## pair of neutral Mg and Ag atoms in vacuum, lowest electronic state found, relative to the separate atoms
scalar-relativistic ωB97M-V results
remark: not checked against measurements
E_int at R = 0.5 Å: 1087.4 eV
E_int at R = 0.6 Å: 618.6 eV
E_int at R = 0.7 Å: 374.4 eV
E_int at R = 0.8 Å: 237.4 eV
E_int at R = 0.9 Å: 154.0 eV
E_int at R = 1 Å: 99.24 eV

## pair of neutral Ni and Bi atoms in vacuum, lowest electronic state found, relative to the separate atoms
scalar-relativistic ωB97M-V results
remark: not checked against measurements
E_int at R = 0.8 Å: 505.0 eV
E_int at R = 0.9 Å: 312.3 eV

## an isolated pair of neutral Li and Cr atoms, lowest electronic state found, relative to the separate atoms
scalar-relativistic Hartree-Fock results
remark: not checked against measurements
E_int at R = 1.3 Å: 7.086 eV
E_int at R = 1.4 Å: 5.273 eV
E_int at R = 1.5 Å: 4.002 eV
E_int at R = 1.6 Å: 3.066 eV
E_int at R = 1.8 Å: 1.786 eV
E_int at R = 2 Å: 0.982 eV

## pair of neutral H and Co atoms in vacuum, lowest electronic state found, relative to the separate atoms
scalar-relativistic LDA results
remark: not checked against measurements
E_int at R = 0.05 Å: 5397.8 eV
E_int at R = 0.07 Å: 3411.8 eV
E_int at R = 0.1 Å: 2017.1 eV
E_int at R = 0.125 Å: 1421.7 eV
E_int at R = 0.15 Å: 1052.7 eV
E_int at R = 0.2 Å: 626.8 eV

## pair of neutral Be and Kr atoms in vacuum, lowest electronic state found, relative to the separate atoms
scalar-relativistic r2SCAN results
remark: not checked against measurements
E_int at R = 2.4 Å: 0.675 eV
E_int at R = 2.6 Å: 0.428 eV
E_int at R = 2.8 Å: 0.265 eV
E_int at R = 3 Å: 0.157 eV
E_int at R = 3.25 Å: 0.076 eV
E_int at R = 3.5 Å: 0.033 eV

## pair of neutral Xe and Pt atoms in vacuum, lowest electronic state found, relative to the separate atoms
scalar-relativistic PBE0 results
remark: not checked against measurements
E_int at R = 0.9 Å: 544.6 eV
E_int at R = 1 Å: 344.4 eV
E_int at R = 1.1 Å: 218.5 eV

## pair of neutral Zn and Lu atoms in vacuum, lowest electronic state found, relative to the separate atoms
scalar-relativistic Hartree-Fock results
remark: not checked against measurements
E_int at R = 2.4 Å: 1.132 eV
E_int at R = 2.6 Å: 0.454 eV
E_int at R = 2.8 Å: 0.118 eV

## pair of neutral Ar and Os atoms in vacuum, lowest electronic state found, relative to the separate atoms
scalar-relativistic Hartree-Fock results
remark: not checked against measurements
E_int at R = 0.7 Å: 611.0 eV
E_int at R = 0.8 Å: 371.6 eV
E_int at R = 0.9 Å: 230.0 eV

## pair of neutral Na and Ti atoms in vacuum, lowest electronic state found, relative to the separate atoms
scalar-relativistic MP2 results
remark: not checked against measurements
E_int at R = 1.5 Å: 8.137 eV
E_int at R = 1.6 Å: 5.735 eV

## pair of neutral S and Cu atoms in vacuum, lowest electronic state found, relative to the separate atoms
scalar-relativistic CCSD(T) results
remark: not checked against measurements
E_int at R = 1.2 Å: 21.84 eV
E_int at R = 1.3 Å: 12.74 eV
E_int at R = 1.4 Å: 6.719 eV
E_int at R = 1.5 Å: 2.784 eV
E_int at R = 1.6 Å: 0.287 eV
E_int at R = 1.8 Å: -2.105 eV

## pair of neutral Li and Ba atoms in vacuum, lowest electronic state found, relative to the separate atoms
scalar-relativistic LDA results
remark: not checked against measurements
E_int at R = 2.4 Å: 0.568 eV
E_int at R = 2.6 Å: 0.184 eV
E_int at R = 2.8 Å: -0.047 eV
E_int at R = 3 Å: -0.287 eV

## an isolated pair of neutral Xe and Os atoms, lowest electronic state found, relative to the separate atoms
scalar-relativistic Hartree-Fock results
remark: not checked against measurements
E_int at R = 0.4 Å: 8719.6 eV
E_int at R = 0.45 Å: 6058.6 eV
E_int at R = 0.5 Å: 4363.4 eV
E_int at R = 0.6 Å: 2433.9 eV
E_int at R = 0.7 Å: 1412.9 eV
E_int at R = 0.8 Å: 844.6 eV

## pair of neutral Ar and Ta atoms in vacuum, lowest electronic state found, relative to the separate atoms
scalar-relativistic r2SCAN results
remark: not checked against measurements
E_int at R = 0.7 Å: 574.5 eV
E_int at R = 0.8 Å: 352.0 eV
E_int at R = 0.9 Å: 219.6 eV

## an isolated pair of neutral Mo and Lu atoms, lowest electronic state found, relative to the separate atoms
scalar-relativistic LDA results
remark: not checked against measurements
E_int at R = 0.35 Å: 9981.7 eV
E_int at R = 0.4 Å: 6829.6 eV
E_int at R = 0.45 Å: 4788.9 eV
E_int at R = 0.5 Å: 3371.3 eV
E_int at R = 0.6 Å: 1753.9 eV
E_int at R = 0.7 Å: 988.0 eV

## pair of neutral Sc and In atoms in vacuum, lowest electronic state found, relative to the separate atoms
scalar-relativistic Hartree-Fock results
remark: not checked against measurements; the basis may hold a barely bound electron too tightly
E_int at R = 0.25 Å: 10590.5 eV

## an isolated pair of neutral Cl and Fe atoms, lowest electronic state found, relative to the separate atoms
scalar-relativistic LDA results
remark: not checked against measurements
E_int at R = 0.2 Å: 8426.4 eV
E_int at R = 0.25 Å: 5295.4 eV
E_int at R = 0.3 Å: 3461.7 eV
E_int at R = 0.35 Å: 2338.7 eV
E_int at R = 0.4 Å: 1621.9 eV
E_int at R = 0.45 Å: 1158.9 eV

## pair of neutral Se and Sr atoms in vacuum, lowest electronic state found, relative to the separate atoms
scalar-relativistic PBE0 results
remark: not checked against measurements
E_int at R = 2.2 Å: -2.089 eV
E_int at R = 2.4 Å: -3.100 eV

## an isolated pair of neutral Sb and Lu atoms, lowest electronic state found, relative to the separate atoms
scalar-relativistic LDA results
remark: not checked against measurements
E_int at R = 0.9 Å: 427.6 eV
E_int at R = 1 Å: 271.0 eV
E_int at R = 1.1 Å: 176.6 eV
E_int at R = 1.2 Å: 116.2 eV
E_int at R = 1.3 Å: 76.60 eV
E_int at R = 1.4 Å: 50.02 eV

## pair of neutral C and P atoms in vacuum, lowest electronic state found, relative to the separate atoms
scalar-relativistic Hartree-Fock results
remark: not checked against measurements
E_int at R = 1.3 Å: 0.071 eV
E_int at R = 1.4 Å: -1.817 eV

## pair of neutral Li and N atoms in vacuum, lowest electronic state found, relative to the separate atoms
scalar-relativistic LDA results
remark: not checked against measurements
E_int at R = 0.25 Å: 365.4 eV
E_int at R = 0.3 Å: 240.7 eV
E_int at R = 0.35 Å: 163.0 eV
E_int at R = 0.4 Å: 113.2 eV
E_int at R = 0.45 Å: 80.52 eV
E_int at R = 0.5 Å: 58.72 eV

## pair of neutral Cl and Tl atoms in vacuum, lowest electronic state found, relative to the separate atoms
scalar-relativistic ωB97M-V results
remark: not checked against measurements
E_int at R = 0.3 Å: 8035.5 eV
E_int at R = 0.35 Å: 5424.2 eV
E_int at R = 0.4 Å: 3772.6 eV
E_int at R = 0.45 Å: 2683.5 eV
E_int at R = 0.5 Å: 1956.1 eV
E_int at R = 0.6 Å: 1110.7 eV

## pair of neutral Os and Au atoms in vacuum, lowest electronic state found, relative to the separate atoms
scalar-relativistic ωB97M-V results
remark: not checked against measurements; lacks spin-orbit coupling, which matters here
E_int at R = 2 Å: 1.714 eV
E_int at R = 2.2 Å: -0.616 eV
E_int at R = 2.4 Å: -1.423 eV

## pair of neutral O and Na atoms in vacuum, lowest electronic state found, relative to the separate atoms
scalar-relativistic MP2 results
remark: not checked against measurements
E_int at R = 0.3 Å: 946.8 eV
E_int at R = 0.35 Å: 657.3 eV
E_int at R = 0.4 Å: 463.3 eV
E_int at R = 0.45 Å: 331.1 eV
E_int at R = 0.5 Å: 239.7 eV
E_int at R = 0.6 Å: 131.1 eV

## pair of neutral Ne and Hf atoms in vacuum, lowest electronic state found, relative to the separate atoms
scalar-relativistic r2SCAN results
remark: not checked against measurements
E_int at R = 0.6 Å: 570.1 eV
E_int at R = 0.7 Å: 322.2 eV